Simulation summary

A neutral selenium vacancy (VSe) (site 4 of 4) in Hf3ZrSe8 (P2/m) (24-atom cell) was studied in vdW-DF-C09 (remark: doubtful: the moment doesn't fit the electron count, so bands are partly filled on this k-mesh), where its total spin moment per cell equals 1.413 Bohr magnetons and its max. atomic spin moment ms equals 0.359 Bohr magnetons.
A neutral P-on-Cl antisite in Ba2PCl (R-3m) (28-atom cell) was studied in MS2, where its total spin moment per cell equals 2 Bohr magnetons and its max. atomic spin moment ms equals 0.232 Bohr magnetons.
As substituting for S (next to 3 Pt) in SnPtS4 (P-3m1) (1 in 16) was studied in PBE+D3(BJ) (remark: doubtful), where its total spin moment per cell equals 0.125 Bohr magnetons and its max. atomic spin moment ms equals 0.023 Bohr magnetons.
Within PBEsol, indium substituting for hafnium (InHf) (4-fold site) in Hf3N4 (I41/amd) (1 in 12) (remark: doubtful: the moment doesn't fit the electron count, so bands are partly filled on this k-mesh) is found to have a total spin moment per cell of 0.616 Bohr magnetons and a max. atomic spin moment ms of 0.031 Bohr magnetons.